Simulation summary

At the r²SCAN, of the electrons alone, at long wavelengths level, Li3Ca2Cl7 (P-1) shows a birefringence of 0.023 and a refractive index n of 1.646.
According to r²SCAN, of the electrons alone, at long wavelengths, silver copper thorium telluride (AgCuThTe3) (Cmcm, orthorhombic) has a birefringence of 0.132 and a refractive index n of 3.685.
According to r²SCAN, of the electrons alone, at long wavelengths, potassium gold oxide (KAuO2) (Pmmm, orthorhombic) has a birefringence of 0.731 and a refractive index n of 2.062.
According to r²SCAN, of the electrons alone, at long wavelengths, AuSiP (P63mc, hexagonal) has a birefringence of 0.074 and a refractive index n of 3.539.
According to r²SCAN, of the electrons alone, at long wavelengths, ScPS4 (P4/nbm, tetragonal) has a birefringence of 0.563 and a refractive index n of 2.514.
According to r²SCAN, of the electrons alone, at long wavelengths, PbSnF4 (Aem2) has a birefringence of 0.084 and a refractive index n of 1.897.
According to r²SCAN, of the electrons alone, at long wavelengths, rubidium mercury fluoride (Rb2HgF4) (I4/mmm, tetragonal) has a birefringence of 0.040 and a refractive index n of 1.547.
According to r²SCAN, of the electrons alone, at long wavelengths, VSbO4 (P21/m, monoclinic) has a birefringence of 0.335 and a refractive index n of 2.142.
At the r²SCAN, of the electrons alone, at long wavelengths level, avogadrite (KBF4) (Pnma, orthorhombic) shows a birefringence of 0.002 and a refractive index n of 1.359. In the lab, KBF4 (Pnma) shows a size of the birefringence of 0.001 and a refractive index of 1.3 (avogadrite, at 589 nm).
According to HSE06, of the electrons alone, at long wavelengths, BiH3F6 (R3, rhombohedral) has a birefringence of 0.015 and a refractive index n of 1.450.
At the HSE06, of the electrons alone, at long wavelengths level, Mg7H12F2 (P2/m, monoclinic) shows a birefringence of 0.038 and a refractive index n of 1.819.
At the r²SCAN, of the electrons alone level, TlOCN (Ima2, orthorhombic) shows a birefringence of 0.075 and a refractive index n of 1.926.
At the r²SCAN, of the electrons alone, at long wavelengths level, AgBi2S3Br (P21/m, monoclinic) shows a birefringence of 0.696 and a refractive index n of 3.160.
At the r²SCAN, of the electrons alone level, intermetallic K4CaBi2 (R-3m, rhombohedral) shows a birefringence of 0.006 and a refractive index n of 2.883.
According to r²SCAN, of the electrons alone, at long wavelengths, demicheleite-(Cl) (BiSCl) has a birefringence of 0.229 and a refractive index n of 2.842.
According to r²SCAN, of the electrons alone, at long wavelengths, sodium protactinium oxide (NaPaO3) (R3c, rhombohedral) has a birefringence of 0.027 and a refractive index n of 2.040.